First-principles data

We ran PBEsol on the band of the Mo-Cl stretch of Cl bonded to Mo (one mode per cell) at the reacting site after the step MoCl5 → MoCl4* + Cl* on pristine m-HfO2(-111) surface (1.3 nm² cell) (remark: such values missed their lab check in r2SCAN+rVV10; the product may have lower forms) and found that its vibrational frequency in the harmonic approximation is 419 cm-1.
When the band of the O-H stretch of weakly hydrogen-bonded OH bonded to Si (the lower in wavenumber of 2 such; 2 modes per cell) at the reacting site before the step O-H* + SiMe3(NC4H8) → O-SiMe2(NC4H8)* + CH4 on (101) surface of α-cristobalite SiO2 with 4.9 Q³ silanols/nm² (1.6 nm² cell) is calculated with rev-vdW-DF2 (remark: such values missed their lab check in r2SCAN+rVV10), the harmonic vibrational frequency (intensity-weighted average) is 3539 cm-1.
When C on As's site next to interstitial H in zinc-blende AlAs [F-43m] (charge 0, C3v symmetry, local vibrational mode: the 3rd highest of 9, a bend or wag of H across its bond to C, 2-fold degenerate) is calculated with HSE06 at r²SCAN's lattice, the ω_harm (64-site cell, 1 k-point) is 575 cm-1.
When the band of the antisymmetric Zn-O stretch of O bonded to two Zn and Zr (one mode per cell) at the reacting site before the step O-ZrCl3* + H2O → O-ZrCl2(OH)* + HCl (earlier: ZrCl4 binds at O-H and loses Cl as HCl) on amorphous InGaZnO4 with 6.9 OH per nm² (1.2 nm² cell) is calculated with rev-vdW-DF2 (remark: such values missed their lab check in r2SCAN+rVV10; one small patch, and a learned potential made the glass; other bonds also changed, which the equation doesn't show; less sure, as it couples to atoms that were held), the vibrational frequency in the harmonic approximation is 437 cm-1.